{"formula": "GaN:Te (P6_3mc, N_Te = 9.2×10²⁰ cm⁻³, substitutional on 2.08% of the N sublattice)", "case": "regularly spaced neutral dopants, constrained to the pristine r2SCAN cell, no SO coupling", "xc": "r2SCAN meta-GGA", "remark": "not checked against measurements", "Fermi energy measured from the bottom of the conduction band for rigid filling of the undoped host bands with as many electrons [eV]": 1.173, "g(E_F) of the undoped host in the rigid-band model at equal electron concentration [per eV per cm³]": 1.7e+21}
{"formula": "ZnO:In (P6_3mc, N_In = 8.8×10²⁰ cm⁻³, substitutional on 2.08% of the Zn sublattice)", "case": "regularly spaced neutral dopants, constrained to the pristine r2SCAN cell, no SO coupling", "xc": "TASK on r2SCAN geometries", "remark": "not checked against measurements", "height of the Fermi level above the conduction band bottom in the undoped crystal with the same free-electron density and a uniform neutralising background [eV]": 0.987}
{"formula": "3C-SiC (F-43m) with Te on 3.7% of the C sites (1.8×10²¹ cm⁻³)", "case": "periodic array of neutral dopants, at the undoped r2SCAN lattice, no spin-orbit coupling", "xc": "HSE06 on r2SCAN geometries", "remark": "not checked against measurements", "height of the Fermi level above the conduction band bottom in the undoped crystal with the same free-electron density and a uniform neutralising background [eV]": 1.115}
{"formula": "P-substituted SiGe (F-43m, 1.56% P occupancy on the Si site, 3.7×10²⁰ cm⁻³)", "case": "non-SOC calculation, ordered alloy host at its undoped r2SCAN lattice constants, periodic neutral impurity array", "xc": "HSE06 on r2SCAN geometries", "remark": "not checked against measurements", "height of the Fermi level above the conduction band bottom in the undoped crystal with the same free-electron density and a uniform neutralising background [eV]": 0.156}
{"formula": "InAs (F-43m) with Sn on 3.12% of the In sites (5.6×10²⁰ cm⁻³)", "case": "periodic array of neutral dopants, at the undoped r2SCAN+rVV10 lattice, no spin-orbit coupling", "xc": "LAK on r2SCAN geometries", "remark": "not checked against measurements; the Fermi level is uncertain; the sampled k-points may miss some valleys", "Fermi level position with respect to the conduction band edge (E_F − E_c) [eV]": 1.172}
{"formula": "Bi-doped Si (Fd-3m, 2.3×10²⁰ cm⁻³, 0.463 at.% substitutional Bi)", "case": "regularly spaced neutral dopants, constrained to the pristine r2SCAN cell, no SO coupling", "xc": "r2SCAN meta-GGA", "remark": "not checked against measurements", "Fermi energy measured from the bottom of the conduction band for rigid filling of the undoped host bands with as many electrons [eV]": 0.120, "g(E_F) of the undoped host in the rigid-band model at equal electron concentration [per eV per cm³]": 3.1e+21}
{"formula": "4H-SiC:Bi (P63mc, [Bi] = 1.0×10²¹ cm⁻³, 2.08% of C sites)", "case": "neutral dopant in a periodic supercell, hexagonal site with 4 Si neighbors, undoped r2SCAN lattice parameters, 3m site symmetry, without SOC", "xc": "r2SCAN meta-GGA", "remark": "not checked against measurements; another form is close in energy, and other methods may prefer it", "height of the Fermi level above the conduction band bottom in the undoped crystal with the same free-electron density and a uniform neutralising background [eV]": 0.332}
{"formula": "4H-SiC (P63mc) with Sb on 2.08% of the Si sites (1.0×10²¹ cm⁻³)", "case": "periodic array of neutral dopants, site beside 4 C (hexagonal), at the undoped r2SCAN lattice, site symmetry 3m, no spin-orbit coupling", "xc": "r2SCAN meta-GGA", "remark": "not checked against measurements; another form is close in energy, and other methods may prefer it", "height of the Fermi level above the conduction band bottom in the undoped crystal with the same free-electron density and a uniform neutralising background [eV]": 0.332}